Computed values

* C6H8Cl4N4Pt (C2/c): HSE calculated band gap 3.25 eV
* rhombohedral LiSnF3 (R3m): r²SCAN calculated band gap 4.20 eV
* tetragonal PtCu4Au4 (I4/mmm): HSE calculated band gap 0.00 eV
* monoclinic potassium pentafluoromanganate(III) (C2/c): r2SCAN+U calculated band gap 2.22 eV
* monoclinic Yb2WO6 (P2/c): HSE calculated band gap 4.42 eV
* rhombohedral YInS3 (R-3): HSE calculated band gap 2.80 eV
* rhombohedral Sr4Th3PuN8 (R-3m): HSE calculated band gap 1.32 eV
* trigonal RuVCl6 (P31m): HSE calculated band gap 1.59 eV
* trigonal Cs3TlTe2O8 (P-3m1): r²SCAN calculated band gap 3.12 eV
* Pd2AuGa8 (C2/m): r²SCAN calculated band gap 0.00 eV
* La2RhN3 (Immm): HSE calculated band gap 0.00 eV
* tetragonal La2Ni4AlP3 (P-4m2): HSE calculated band gap 0.00 eV
* orthorhombic Y3Os (Pnma): r²SCAN calculated band gap 0.00 eV
* cubic Rb2LiCuCl6 (Fm-3m): HSE calculated band gap 1.25 eV
* PdV4Te8 (R-3m): HSE calculated band gap 0.00 eV
* rhombohedral RbCo2SnCl8 (R-3): HSE calculated band gap 0.81 eV
* orthorhombic platinum diarsenide (Pnnm): HSE calculated band gap 0.00 eV [observed: PtAs2 (Pa-3): band gap = 0.55 eV]
* melilite-type Ba2FeGe2O7: HSE calculated band gap 2.47 eV
* calcite-type iron(III) borate (R-3c): HSE calculated band gap 3.67 eV
* monoclinic PbLuF5 (C2/c): HSE calculated band gap 6.52 eV
* rhombohedral K2GePoO6 (R3): HSE calculated band gap 2.91 eV
* rhombohedral barium cobalt arsenate (R-3): HSE calculated band gap 3.79 eV
* monoclinic Tl3NdPm2Te6 (C2/m): HSE (remark: 4f levels left out) calculated band gap 0.92 eV
* La8Ru3Rh2 (C2/m): r²SCAN calculated band gap 0.00 eV